DFT results

The (100) surface of VCo3Ni4 (I4/mmm) (6.9 Å film) was studied in PBEsol (remark: doubtful), where its E_vac − EF equals 4.8 eV.